Computed values

[r2SCAN meta-GGA] SiO2 on (001)-oriented Si (structure model 3), Si dangling bond (backed by three Si, a centre of the Pb family) with added H near the interface, 0.9 Å deep in Si, measured from interface 1 (remark: one site in one model; a lower structure may be missing; the same calculation in HSE06 missed its lab check): binding energy referenced to interstitial hydrogen 8.3 Å inside the silicon (positive when bound, Fermi level at the silicon valence band edge) = 2.18 eV, binding energy Eb vs. H_i located 8.3 Å into the Si (EF at mid-gap of Si, positive = bound) = 2.56 eV, binding energy relative to interstitial H at a depth of 8.3 Å in the Si (positive if bound) with the Fermi level at the Si conduction band minimum = 2.34 eV